## orthorhombic Al4Ni2RuPt [Amm2]
MACE-MPA-0 (machine-learned potential) results
remark: without LO-TO splitting
highest Γ-point phonon frequency: 382 cm⁻¹

## orthorhombic Sn2CuAg3 [Amm2]
SevenNet-l3i5 (machine-learned potential) results
remark: without LO-TO splitting
highest Γ-point phonon frequency: 135 cm⁻¹

## orthorhombic Al4Ga2InP7 [Imm2]
PET-OMAD-S (machine-learned potential) results
remark: without LO-TO splitting
highest Γ-point phonon frequency: 466 cm⁻¹

## trigonal ordered Cd0.625Hg0.375S [P3m1]
Stillinger-Weber (force field) results
remark: without LO-TO splitting
highest Γ-point phonon frequency: 378 cm⁻¹

## tetragonal Pd6TaSb [P4/mmm]
hybrid DFT (HSE06) results
remark: without LO-TO splitting
highest Γ-point phonon frequency: 212 cm⁻¹

## monoclinic Al2AuAg7Sb [Cm]
MACE-MPA-0 (machine-learned potential) results
remark: without LO-TO splitting
highest Γ-point phonon frequency: 214 cm⁻¹

## Cu7In [Fm-3m]
hybrid DFT (HSE06) results
remark: without LO-TO splitting
highest Γ-point phonon frequency: 241 cm⁻¹

## cubic TlAg7 [Fm-3m]
SevenNet-0 (machine-learned potential) results
remark: without LO-TO splitting
highest Γ-point phonon frequency: 135 cm⁻¹